{"formula": "RbNiFeF6", "sg": "C2/c", "xc": "PBE+U", "formation energy [eV/atom]": -2.69}
{"formula": "SnSi6Ge7", "sg": "R3", "xc": "PBEsol", "formation energy [eV/atom]": 0.04}
{"formula": "PbTiO2Se", "sg": "P4mm", "xc": "PBEsol", "formation energy [eV/atom]": -1.84}
{"formula": "ThPd2Ge2", "sg": "I4/mmm", "xc": "r2SCAN+SOC", "remark": "doubtful: it includes the strain energy of another functional's geometry", "formation energy [eV/atom]": -0.84}
{"formula": "ZrMo3N4", "sg": "P-3m1", "xc": "PBEsol", "formation energy [eV/atom]": -0.80}
{"formula": "Bi4PO4Cl", "sg": "C2/m", "xc": "SevenNet-l3i5 (machine-learned potential)", "formation energy [eV/atom]": -0.93}
{"formula": "Zr6AlSiC4", "sg": "P-6m2", "xc": "PET-OMat-S (machine-learned potential)", "formation energy [eV/atom]": -0.83}
{"formula": "LiAg2Sb", "sg": "Fm-3m", "xc": "PBEsol", "formation energy [eV/atom]": -0.21}
{"formula": "Bi2RuScO6", "sg": "R3", "xc": "WC", "remark": "doubtful: it includes the strain energy of another functional's geometry", "formation energy [eV/atom]": -1.67}
{"formula": "HfS2", "sg": "P63mc", "xc": "PBE+D3(BJ)", "formation energy [eV/atom]": -1.69}
{"formula": "VMoS3Se", "sg": "P3m1", "xc": "r2SCAN+rVV10", "remark": "doubtful: it includes the strain energy of another functional's geometry", "formation energy [eV/atom]": -1.02}
{"formula": "NbW", "sg": "Pm-3m", "xc": "PET-OMAD-S (machine-learned potential)", "formation energy [eV/atom]": -0.02}
{"formula": "Ta3Ti2C5", "sg": "C2/m", "xc": "PBE", "formation energy [eV/atom]": -0.80}
{"formula": "Mg2Zn2TeSe3", "sg": "R3m", "xc": "PBEsol", "formation energy [eV/atom]": -0.79}
{"formula": "TiPdGe", "sg": "P4/nmm", "xc": "LAK", "remark": "doubtful: it includes the strain energy of another functional's geometry", "formation energy [eV/atom]": -0.29}
{"formula": "InScO3", "sg": "C2/m", "xc": "SevenNet-0+D3(BJ) (machine-learned potential)", "formation energy [eV/atom]": -2.60}
{"formula": "Ag2H2OTe", "sg": "Pm", "xc": "PBEsol", "formation energy [eV/atom]": -0.18}
{"formula": "TiSiO4", "sg": "C2", "xc": "SevenNet-0 (machine-learned potential)", "formation energy [eV/atom]": -2.96}
{"formula": "KLiNb2O6", "sg": "R3", "xc": "PBE", "formation energy [eV/atom]": -2.54}
{"formula": "LiCuI2", "sg": "P4/mmm", "xc": "PBEsol", "formation energy [eV/atom]": -0.71}
{"formula": "Cr5FeSe3Te3", "sg": "P3m1", "xc": "PBE", "remark": "doubtful: it includes the strain energy of another functional's geometry", "formation energy [eV/atom]": -0.07}
{"formula": "γ-Fe2SiO4", "sg": "Fd-3m", "xc": "AM05", "remark": "doubtful: it includes the strain energy of another functional's geometry", "formation energy [eV/atom]": -1.67, "observed": "formation enthalpy -350 kcal/mol (spinel, 298 K)"}
{"formula": "LiCo6P4", "sg": "P-6m2", "xc": "PET-OMat-S (machine-learned potential)", "formation energy [eV/atom]": -0.66}
{"formula": "ZnSnO3", "sg": "C2/m", "xc": "MACE-MPA-0+D3(BJ) (machine-learned potential)", "formation energy [eV/atom]": -1.75}
{"formula": "PbSe", "sg": "P63/mmc", "xc": "LDA", "remark": "doubtful: it includes the strain energy of another functional's geometry", "formation energy [eV/atom]": -0.37, "observed": "PbSe (Fm-3m): formation enthalpy -24.6 kcal/mol (298 K)"}
{"formula": "Zn3Sb2", "sg": "Pn-3m", "xc": "SevenNet-l3i5 (machine-learned potential)", "formation energy [eV/atom]": 0.10, "observed": "Zn3Sb2 (phase not stated): formation enthalpy -30.5 kJ/mol (298 K)"}
{"formula": "LaOBiSe2", "sg": "P4/nmm", "xc": "LDA", "formation energy [eV/atom]": -1.83}
{"formula": "ZrTa", "sg": "Cmmm", "xc": "PBEsol", "formation energy [eV/atom]": 0.15}
{"formula": "NaSbSeTe", "sg": "R3m", "xc": "PET-MAD-S 1.6 (machine-learned potential)", "formation energy [eV/atom]": -0.63}
{"formula": "Ga4Al2P3Sb3", "sg": "P-4m2", "case": "P-4m2 order with 44% unlike pairs", "xc": "MACE-MPA-0+D3(BJ) (machine-learned potential)", "formation energy [eV/atom]": -0.23}
{"formula": "Rb4CuBiBr3", "sg": "P-6m2", "xc": "PBE", "formation energy [eV/atom]": -1.04}
{"formula": "Au3InSn", "sg": "P2/m", "xc": "PBEsol", "formation energy [eV/atom]": -0.14}